Formula  Symmetry  Case  Theory  Remark  Result
Pb4SeS3  R-3m  -  HSE  -  theoretical least direct gap 0.79 eV; theoretical band gap with spin-orbit coupling 0.27 eV
TiNiAs  Pnma, #62  -  r²SCAN  -  density 7.38 g/cm³; energy above competing phases -36 meV/atom; cohesive energy 4.89 eV/atom; states at Fermi level 0.65 per eV per atom
Dy₃Ni₂Ge₃  Cmcm, #63  -  r²SCAN  -  bulk modulus 104 GPa
Cu2Cr3SbS8  R-3m  -  r²SCAN  -  shear modulus 48 GPa; Young's modulus 124 GPa
CsNa2PrSb2O6  P-3  -  r2SCAN+rVV10  -  volume 19.6 Å³ per atom
Tl2SnSb2S6  P-3  -  r2SCAN+rVV10  -  bulk modulus 36 GPa
SrZnO₂ (strontium zincate)  Pnma, #62  (011) surface  r²SCAN  -  surface energy 1.21 J/m²
POClF₂  Pnma, #62  (111) surface  r2SCAN+rVV10  -  surface energy 0.11 J/m²
YNi₅Ga₇  Imm2, #44  (110) surface, spin polarisation off  r²SCAN  -  surface energy 1.48 J/m²
SrAlSi₅O₂N₇  P1, #1  -  r²SCAN  -  density 3.27 g/cm³; energy above competing phases 21 meV/atom; cohesive energy 5.99 eV/atom
YNb2Fe9  R-3m  -  PBEsol+DMFT at 600 K with a fixed double counting  -  magnetic ions' share of the states at the poorer edge of the gap by DMFT, taken as 0 if there is no gap or a wide band sets it 0.00 %; mean lasting moment of the Fe atoms by DMFT 1.17 μB
SrV2O5  Pmmn  -  r2SCAN+U+rVV10  -  volume 13.0 Å³ per atom
Sr₃Si₂As₄  C2/c, #15  carriers: electrons  a thermal average over PBEsol's bands (fitted to HSE06's)  -  electrons' conductivity mass on HSE06's bands 0.409 mₑ
Cu2MgSnTe4  I-42m  -  GGA-PBEsol  -  bulk modulus 49 GPa
Ni₆SiB  P4/mmm, #123  -  r²SCAN  -  shear modulus 115 GPa; Young's modulus 298 GPa
Mn₃Al  Immm, #71  spin polarisation off  r²SCAN  -  density 7.20 g/cm³; cohesive energy 3.14 eV/atom; states at Fermi level 0.978 per eV per atom
Li₂CaSiO₄ (lithium calcium orthosilicate)  I4̄2m, #121  -  AFQMC on cohesion (against r2SCAN+rVV10)  -  correction by AFQMC to the cohesive energy -0.10 eV per atom
Cd₂Sn₂As₃P  C2, #5  (201̄) surface  r2SCAN+rVV10  -  surface energy 0.73 J/m²
Li2Mg3Cl8  C2/m  -  HSE  -  theoretical least direct gap 6.88 eV
Hg₂CdTe₂Se  Imm2, #44  -  HSE  -  theoretical least direct gap 0.31 eV; theoretical band gap with spin-orbit coupling 0.09 eV
MgSn(BO3)2  R-3  -  r²SCAN  -  net magnetic moment 0.00 μB per atom
brucite-type nickelous hydroxide  -  -  the RPA on the spins' coupling (on r2SCAN+U's orbitals)  too small to rank the orders  lead of parallel spins by the RPA -1 meV per magnetic atom
YMoO3  Pnma  -  r²SCAN  -  density 6.37 g/cm³; energy above competing phases 148 meV/atom; cohesive energy 6.46 eV/atom
pyrochlore Lu₂V₂O₇  Fd3̄m, #227  double counting: following, kelvin: 600  r2SCAN+DMFT at 600 K, paramagnetic  -  paramagnet's largest lasting local moment along one axis by DMFT 0.98 μB